First-principles data

According to r²SCAN ΔSCF on r²SCAN+rVV10 geometries, a surface Hf atom (bonded to 6 O, and to O of the adsorbate; 1.2 Å below the adsorbate-free surface's top heavy atom) beside intact adsorbed HCOOH on bare monoclinic HfO2(001) (coverage 0.95 per nm²) (remark: its lab check passed, but had no case like this; the surface is metastable, as it has a lower form; its calibration, in a metal, may not carry over; at best metastable, as a reacted form is lower; a bond of the surface opens; less sure for a transition metal in a compound) has a Hf 4f7/2 binding energy (referenced to the vacuum level of the adsorbate-free surface, calibrated to one measured line) of 22.27 eV.